Simulation summary

Within VASP (RPBE), Pt3Ge/Ru(0001) at −2% strain, 150 °C is found to have an energy of the most favorable exchange with the second layer of 0.94 eV, a metal–CO stretching frequency for on-top CO of 455 cm^-1, a C–O stretching mode of atop-bound CO of 2076 cm^-1, an adsorbate desorption temperature of 221 K and an adsorbed CO coverage of 0.001 ML.

Within VASP (RPBE), the copper (111) facet at a temperature of 250 °C, a pressure of 100 Pa and a strain of −1.5% is found to have an energy of the most favorable exchange with the second layer of 0.00 eV, an O + H barrier height of 1.03 eV and a log10 of the cleaning time in s of -0.12.